{"formula": "ZrCa₄N₄", "sg": "P1̄, No. 2", "xc": "HSE06", "calculated direct gap Eg^dir [eV]": 2.26, "calculated Eg (with SOC) [eV]": 2.15}
{"formula": "Be₂Ge₂AsP₃", "sg": "C2, No. 5", "xc": "HSE06", "calculated direct gap Eg^dir [eV]": 1.79}